Calculated properties

Compound	Symmetry	Case	Functional	Remark	Result
Ni2Al3	P-3m1	K diffusing by the vacancy mechanism, Ni-substitutional, in a pair with V_Ni, rich limits at Δμi = 0 or zero vacancy formation energy, whichever is reached first, without other compounds	DFT (r2SCAN)	this method missed its lab check; an upper bound; diffusion in real samples may be far faster	activation energy of diffusion with equilibrium vacancies (Ni-rich) 2.76 eV; activation energy of diffusion with equilibrium vacancies (Al-rich) 1.16 eV
Si dangling-bond defect with one Si-O and two Si-Si back bonds near the interface between the HfO2/SiO2 gate dielectric and Si(001) (model 2)	-	0.5 Å into the Si from interface 1, the upper (001) face of Si against SiO2, total charge 0, reaction: Si• + HCl → Si-Cl + H	RPBE	one path at one site in one model; not checked against measurements	forward barrier 0.48 eV; reverse barrier 0.29 eV; reaction energy (final less initial state) 0.19 eV
dissociation of adsorbed CH3CH(CH3)OH into adsorbed CH3CH(CH2)OH and H on the Ru(0001) surface precovered with 1.9 MeCp ligands per nm²	-	periodic surface cell of 1.59 square nanometres	harmonic transition-state theory on rev-vdW-DF2	this method missed its lab check on clean surfaces' barriers; may be too fast, as any rise to the separated fragments isn't counted	log10 of the forward rate constant in s⁻¹ (200 °C) 5.6; log10 of the forward rate constant in s⁻¹ (300 °C) 6.7; log10 of the forward rate constant in s⁻¹ (400 °C) 7.6
α-cristobalite SiO2(101) with a single-silanol density of 4.9 nm⁻²	-	band of the Mo-Cl stretch of Cl bonded to Mo (mixed with the skeletal bend at Mo bonded to three Cl and two O; one mode per cell) at the reacting site before the step O-MoOCl3* + H2S → O-MoOCl2(SH)* + HCl (earlier: MoOCl4 binds at O-H and loses Cl as HCl), slab model with a cell area of 1.6 nm²	r2SCAN+rVV10	less sure, as it couples to atoms that were held	share of the named motion in the band 46 %
tetragonal BaTiO3	P4mm	Pt on Ba's site	hybrid DFT (HSE06)	the perfect host is probably unstable at 0 K	emission width at 300 K (electron capture at charge +1) 0.70 eV
Si(110) covered with hydrogen except at the reacting site	-	band of the antisymmetric Ga-Cl stretch of Cl bonded to Ga (one mode per cell) at the reacting site after the step GaCl3(g) → GaCl2* + Cl* (at two bonded surface atoms (bare Si and bare Si)), slab model with a cell area of 1.3 nm²	rev-vdW-DF2	the product may have lower forms	harmonic wavenumber 389 cm-1
t-Hf0.5Zr0.5O2:Sr (P42/nmc) with 6.25% Sr on the cation sublattice and 3.12% charge-compensating V_O on the O sublattice	-	polar-phase (001) in-plane lattice, ε∥ = +2%, this phase in its lowest-energy epitaxial orientation, single quasirandom Hf15Zr15Sr2O62 supercell	DFT (r2SCAN)	the same calculation in r2SCAN+rVV10 missed its lab check; the tetragonal cell is distorted, and is tetragonal only on average	energy relative to the polar Pca21 film -7.2 meV per formula unit
the gas-phase abstraction Si(OCH3)4 + O → Si(OCH2)(OCH3)3 + OH	-	-	transition-state theory with Eckart tunneling on r2SCAN-D4//ωB97X-D3(BJ)	-	log10 of the rate constant in cm³ molecule⁻¹ s⁻¹ (100 °C, high-pressure limit) -9.2; log10 of the rate constant in cm³ molecule⁻¹ s⁻¹ (200 °C, high-pressure limit) -9.2; log10 of the rate constant in cm³ molecule⁻¹ s⁻¹ (300 °C, high-pressure limit) -9.3; log10 of the rate constant in cm³ molecule⁻¹ s⁻¹ (400 °C, high-pressure limit) -9.4
magnesium- and hafnium-codoped wurtzite AlN, with 8.33% and 8.33% of cation sites occupied, respectively	-	film orientation (0001), biaxial strain +1%, one Al40Mg4Hf4N48 SQS, switching path: uniform, via layered hexagonal	DFT (r2SCAN)	not checked against measurements	switching barrier 262.3 meV per formula unit; energy of the reversed state relative to the start, with the dopants left in place 3.2 meV per formula unit; spontaneous polarization (half the charge switched along c) 118.9 μC/cm²
decomposition SiH2N(CH3)2* → N(CH3)2* + SiH2* on MoSi2(110) (tetragonal, Mo/Si-terminated)	-	-	harmonic transition-state theory on rev-vdW-DF2	this method missed its lab check on barriers	log10 of the forward rate constant in s⁻¹ (200 °C) 7.1; log10 of the forward rate constant in s⁻¹ (300 °C) 8.1; log10 of the forward rate constant in s⁻¹ (400 °C) 8.8; log10 of the backward rate constant in s⁻¹ (300 °C, per site at unit coverages) 6.2
wurtzite aluminium nitride	P63mc	S-for-N substitution next to a Zr-for-Al substitution, charge -1, spin 1/2, about C1 symmetry, nucleus: Al with 4 N at 1.83 to 1.91 Å, 3.12 Å from the atom with the most spin	hybrid DFT (HSE06)	the ground state is unsure	quadrupole coupling eQVzz/h of ²⁷Al -5.34 MHz; field-gradient asymmetry η 0.58; net spin on the atom (in its Voronoi cell) 0.001 electrons; net s spin on the atom (in its PAW sphere) 0.001 electrons; net p spin on the atom (in its PAW sphere) 0.001 electrons
β-trisilicon tetranitride	P63/m	Al-for-Si substitution next to antisite Si on the N sublattice, on N bonded to 3 Si at 1.74 Å on average, magnetization 0 μB per cell at charge 0 and 1 μB per cell at charge -1, not the lowest-energy form at charge 0	DD-r2SCAN + one-dimensional multiphonon theory with HSE06 coupling	a lower electronic state was found; one charge is never the lowest (negative U); the pair isn't bound at some charges; from an extrapolated curve; other routes probably dominate; depends on where the coupling is taken; such values missed their lab check badly, and real capture can be far faster	direct multiphonon capture cross-section at 300 K (hole capture at charge -1) 2.4e-23 cm²
β-gallium sesquioxide	C2/m	Ti-for-Ga substitution next to a Zn-for-Ga substitution, charge +1, spin 1/2, on the Ga site with 4 O at a mean 1.84 Å and the Ga site with 6 O at a mean 2.00 Å, about C1 symmetry, nucleus: Ga with 4 O at 1.81 to 1.91 Å, 1.91 Å from the atom with the most spin	hybrid DFT (HSE06)	the isotropic part lacks core polarization	isotropic ⁶⁹Ga hyperfine coupling a -64.3 MHz; axial ⁶⁹Ga hyperfine coupling b (A∥ = a + 2b) -1.03 MHz
amorphous In2O3	-	O atom (of a hydroxyl; neighbours In at 2.21 Å (which has 6 O), In at 2.24 Å (6 O), In at 2.25 Å (6 O); H at 0.969 Å; 0.97 Å from the defect) at two interstitial H from a split H2 (charge 0; as one H on metal and a hydroxyl; the metals nearest to either H are In at 1.7 Å, In at 2.7 Å, In at 2.8 Å, In at 2.9 Å and In at 3.2 Å)	DFT (r2SCAN)	not checked against measurements; a learned potential made the glass; includes a lasting rearrangement of the glass; with the core hole its sign may differ	initial-state O 1s binding-energy shift (relative to its element's mean in the defect-free film) 1.17 eV; initial-state O 1s binding-energy shift (relative to the same atom without the defect) 1.37 eV
monoclinic hafnium(IV) oxide	P21/c	Os-for-Hf substitution, charge +1, spin 3/2, about C1 symmetry, nucleus: O with 1 Os at 1.95 Å and 2 Hf at 2.19 to 2.22 Å, 1.95 Å from the atom with the most spin	hybrid DFT (HSE06)	-	principal ¹⁷O hyperfine value (smallest in size) -3.58 MHz; principal ¹⁷O hyperfine value (middle in size) 6.54 MHz; principal ¹⁷O hyperfine value (largest in size) -13.7 MHz; core-polarization part of the isotropic ¹⁷O hyperfine coupling 6.81 MHz
In-Ga-O in the amorphous phase (In:Ga at. ratio 3:1)	-	In atom (bonded to 5 O; 2.70 Å from the defect) at an O vacancy (charge 0; the missing O was bonded to 3 In and 1 Ga; nearest metals In at 1.8 Å, In at 2.0 Å, Ga at 2.1 Å, In at 2.7 Å and Ga at 3.7 Å)	DFT (r2SCAN)	not checked against measurements; a learned potential made the glass; it may ionize in a larger cell; with the core hole its sign may differ	initial-state In 1s binding-energy shift (relative to its element's mean in the defect-free film) 0.45 eV; initial-state In 1s binding-energy shift (relative to the same atom without the defect) 0.21 eV
short-circuited Mo(110)/wurtzite Al0.67Sc0.33N(0001)/Mo(110) capacitor	-	8 cation planes thick, ordered alloy with zigzag chains of the rarer cation, bcc Mo strained to fit the film, single domain, with Si in place of all the outermost cations at its top interface	r2SCAN+rVV10	not checked against measurements; an interface reacted	difference between the polarities in the two interfaces' mean electron barrier (polarized up minus down) 0.45 eV; energy difference between the polarities (polarized up minus down) -0.30 J/m²; voltage on the top electrode that makes both polarities equally stable (to first order) 0.14 V
one Mo adatom on the Pt(111) surface biaxially compressed by 3%	-	-	transition-state theory on r2SCAN+rVV10	not checked against measurements; functionals disagree on its spin; only a scale, as the barrier is under 3 kT	rate per path of hopping in the easiest direction (250 °C) 1.7e+11 s⁻¹; rate per path of hopping in the easiest direction (400 °C) 3.1e+11 s⁻¹
TiB2 (titanium diboride)	P6/mmm	Cd diffusing by the vacancy mechanism, on the Ti sublattice, in a pair with one Ti vacancy	PBEsol on r2SCAN geometries	not checked against measurements; may not be converged with the cell's size	solute-vacancy binding energy (positive if they attract) 0.10 eV
amorphous 3:1:1 indium-gallium-zinc oxide	-	In atom (bonded to 6 O; 3.38 Å from the defect) at interstitial H (charge -1; as a hydroxyl; nearest metals In at 2.6 Å, Zn at 2.8 Å, In at 2.8 Å, In at 2.9 Å and In at 3.0 Å)	LAK on r2SCAN geometries	such values missed their lab check, which had only other elements; a learned potential made the glass; it may ionize in a larger cell; metals trap two of the electrons, and in HSE06 such forms are almost never as stable as charge +1; includes a lasting rearrangement of the glass	quadrupole coupling C_Q of ¹¹⁵In -205 MHz
wurtzite zinc monoxide	P63mc	C-for-O substitution, spin-polarized, total moment 0 μB at charge state +6 and 1 μB at charge state +5, not the lowest-energy structure but a metastable one at charge state +6	DD-r2SCAN	one charge is never the lowest (negative U); an unsure charge correction	mass-weighted displacement ΔQ between the charge states (+6/+5) 10.28 amu^½ Å; largest displacement of an atom between the charge states (+6/+5) 0.86 Å
bare, unpassivated (-111) surface of the monoclinic polymorph of ZrO2	-	C atom (bonded to H, O and 2 C) of intact adsorbed AlMe2(OiPr), 0.75 nm⁻² coverage	r2SCAN on r2SCAN+rVV10 geometries	-	Bader charge of C (ground state) 0.55 e; Bader charge of C (with the core hole, counting its charge) -0.57 e; adsorbate's gain of Bader electrons with the core hole (which overstates the charge transfer) 0.15
Ga-Zn-O in the amorphous phase (Ga:Zn at. ratio 1:5)	-	Zn atom (neighbours O at 1.91, 1.97, 2.02 and 2.16 Å; nearest metal Zn at 2.77 Å), pristine structure from quench run 3	LAK ΔSCF on r2SCAN geometries	not checked against measurements; a learned potential made the glass	core-level Zn 2p binding-energy shift (relative to its element's mean in the defect-free film) -0.29 eV
intergranular zinc diffusion along the Σ3(112)[1-10] symmetrical tilt boundary in fcc rhodium	-	-	RPBE	the same calculation in r2SCAN missed its lab check	segregation energy from its most stable site in bulk Rh (negative if bound) -0.09 eV